Crystal; Space group; Method; Energy of mixing from In4GeSb2Se and In4GeSb2S in the I-42m structure [meV/atom]
In8Ge2Sb4SeS; Amm2; r²SCAN; 0.814